| formula | space group | case | functional | ionization energy [eV] |
|---|---|---|---|---|
| columbite-type NiV2O6 | Pbcn | (010) surface, ending in 2 O over 4 O, from the bulk band edges | r2SCAN+U | 8.22 |
| SnLa3O6 | R-3, no. 148 | (0001) face, terminated by half a layer of Sn, with 3 O beneath, from the bulk band edges | HSE06 hybrid DFT | 4.29 |
| In2MgS4 | Fd-3m, no. 227 | (211) face, terminated by half a layer of In2S4, with S beneath, from the bulk band edges | r2SCAN meta-GGA | 7.52 |
| RuYCaSrO6 | Pc, no. 7 | (010) face, O-terminated, with O and Ca beneath, from the bulk band edges | HSE06 hybrid DFT | 6.82 |
| AlLu3O6 | R-3, no. 148 | (10-11) face, terminated by half a layer of Lu, with O beneath, from the bulk band edges | HSE06 hybrid DFT | 6.06 |
| SnCu4P10 | R3m, no. 160 | (11-20) face, terminated by half a layer of Cu2P6, with Cu2SnP4 beneath, from the bulk band edges | HSE06 hybrid DFT | 6.04 |
| MgCaP2O7 | P-1, no. 2 | (101) face, terminated by 2 O, with Mg beneath, from the bulk band edges | HSE06 hybrid DFT | 8.72 |
| β-ZnB4O7 | - | (100) face, O-terminated, with B beneath, from the bulk band edges | HSE06 hybrid DFT | 10.88 |